Calculated properties

low-density amorphous InGaZnO4 (mass density 4.75 g/cm³) containing an H_i defect (Δμ = 0 relative to ½H2, EF = CBM, sample 1 with 168 atoms) was studied in DD-PBE0 (remark: a learned potential made the glass; not checked against measurements), where its E_f at the most stable site (q = +1) equals -0.15 eV and its E_form at the most stable site (q = -1, hydride only for q = -1) equals -0.40 eV.

interstitial H in amorphous In-Zn oxide (In:Zn = 1:2) (156-atom sample no. 2, Fermi level at the conduction band minimum, against ½H2) was studied in DD-PBE0 (remark: a learned potential made the glass; not checked against measurements), where its E_form at the most stable site (q = -1, hydride only for q = -1) equals 0.60 eV and its E_form at the most stable site (OH beside 2 trapped e⁻, q = -1) equals -0.16 eV.

oxygen vacancy in amorphous indium–gallium–zinc oxide (In:Ga:Zn atomic ratio 1:1:2) (Δμ = 0 relative to ½O2, EF = CBM, sample 6 with 162 atoms) was studied in HSE06 (remark: a learned potential made the glass; not checked against measurements), where its E_f at the most stable site (q = +2) equals 2.72 eV and its E_f at the most stable site (q = 0) equals 2.65 eV.

interstitial H in amorphous In-Zn oxide (In:Zn = 2:1) (168-atom sample no. 5, Fermi level at the conduction band minimum, against ½H2) was studied in HSE06 (remark: a learned potential made the glass; not checked against measurements), where its E_f at the most stable site (q = +1) equals -1.57 eV and its E_form at the most stable site (q = -1, hydride only for q = -1) equals 0.69 eV.

interstitial H in a non-crystalline In-Ga-Zn mixed oxide (In:Ga:Zn = 2:1:1 by moles of metal) (Δμ = 0 relative to ½H2, EF = CBM, sample 5 with 171 atoms) was studied in DD-PBE0 (remark: a learned potential made the glass; not checked against measurements; includes a lasting rearrangement of the glass), where its E_form at the most stable site (OH beside 2 trapped e⁻, q = -1) equals -0.31 eV.

H interstitial in amorphous In-Zn-O (In:Zn = 1:1) (Δμ = 0 relative to ½H2, EF = CBM, sample 4 with 162 atoms) was studied in r2SCAN (remark: a learned potential made the glass; not checked against measurements), where its E_form at the most stable site (q = -1, hydride only for q = -1) equals 0.96 eV.

Within HISS, H interstitial in amorphous Ga-Zn-O (Ga:Zn = 1:5) (Δμ = 0 relative to ½H2, EF = CBM, sample 7 with 150 atoms) (remark: a learned potential made the glass; not checked against measurements; includes a lasting rearrangement of the glass) is found to have an E_form at the most stable site (OH beside 2 trapped e⁻, q = -1) of -0.39 eV.

Within r2SCAN, O-vacancy defect in an a-In-Zn-O film composition of In:Zn = 5:1 (atomic) (Δμ = 0 relative to ½O2, EF = CBM, sample 5 with 174 atoms) (remark: a learned potential made the glass; not checked against measurements; corrected for the glass's own relaxation) is found to have an E_f at the most stable site (q = +2) of 1.10 eV.

O-vacancy defect in an a-In-Zn-O film composition of In:Zn = 1:3 (atomic) (Δμ = 0 relative to ½O2, EF = CBM, sample 1 with 153 atoms) was studied in HISS (remark: a learned potential made the glass; not checked against measurements), where its E_f at the most stable site (q = +2) equals 3.01 eV and its E_f at the most stable site (q = 0) equals 2.76 eV.

interstitial H in a non-crystalline In-Ga-Zn mixed oxide (In:Ga:Zn = 1:4:1 by moles of metal) (Δμ = 0 relative to ½H2, EF = CBM, sample 6 with 174 atoms) was studied in r2SCAN (remark: a learned potential made the glass; not checked against measurements), where its E_f at the most stable site (q = +1) equals -0.94 eV and its E_form at the most stable site (q = -1, hydride only for q = -1) equals 0.23 eV.

an O vacancy in amorphous In2O3 (180-atom sample no. 6, Fermi level at the conduction band minimum, against ½O2) was studied in HSE06 (relaxed in HSE06) (remark: a learned potential made the glass; not checked against measurements), where its E_f at the most stable site (q = 0) equals 2.41 eV.

Within r2SCAN, interstitial H in a non-crystalline In-Ga-Zn mixed oxide (In:Ga:Zn = 2:3:1 by moles of metal) (Δμ = 0 relative to ½H2, EF = CBM, sample 4 with 174 atoms) (remark: a learned potential made the glass; not checked against measurements; includes a lasting rearrangement of the glass) is found to have an E_form at the most stable site (OH beside 2 trapped e⁻, q = -1) of 0.13 eV.